## Sr2AuAl (R3m)
r²SCAN+rVV10 results
Au–Al nearest-neighbor distance: 2.61 Å
Sr–Au nearest-neighbor distance: 3.32 Å
Sr–Al nearest-neighbor distance: 3.33 Å

## HgO (P3221)
r²SCAN+rVV10 results
Hg–O nearest-neighbor distance: 2.04 Å

## Ir₂NiBa₃O₉ (No. 194)
r2SCAN results
Ir–O nearest-neighbor distance: 1.94 Å
Ni–O nearest-neighbor distance: 2.05 Å
Ba–O nearest-neighbor distance: 2.88 Å

## BiGe4Te5 (Immm)
r²SCAN+rVV10 results
Ge–Te nearest-neighbor distance: 2.91 Å
Bi–Te nearest-neighbor distance: 3.01 Å

## Ba2NF (R-3m)
r2SCAN results
Ba–N nearest-neighbor distance: 2.75 Å
Ba–F nearest-neighbor distance: 2.94 Å

## OsCu₂Br₆ (No. 148)
r²SCAN+rVV10 results
Cu–Br nearest-neighbor distance: 2.35 Å
Os–Br nearest-neighbor distance: 2.49 Å

## Bi₅RbTe₈ (No. 12)
r²SCAN+rVV10 results
Bi–Te nearest-neighbor distance: 3.06 Å
Rb–Te nearest-neighbor distance: 4.03 Å

## VTa₅C₆ (No. 12)
r2SCAN results
Ta–C nearest-neighbor distance: 2.19 Å
V–C nearest-neighbor distance: 2.19 Å

## Sr3Sn5S12 (Ia-3d)
r²SCAN+rVV10 results
Sn–S nearest-neighbor distance: 2.42 Å
Sr–S nearest-neighbor distance: 3.08 Å

## Ti₄C₃N (No. 221)
r2SCAN results
Ti–C nearest-neighbor distance: 2.15 Å
Ti–N nearest-neighbor distance: 2.15 Å

## fluorite-type samarium dihydride
r2SCAN results
Sm–H nearest-neighbor distance: 2.33 Å

## VSrO₃ (No. 11)
r²SCAN+U results
V–O nearest-neighbor distance: 1.74 Å
Sr–O nearest-neighbor distance: 2.48 Å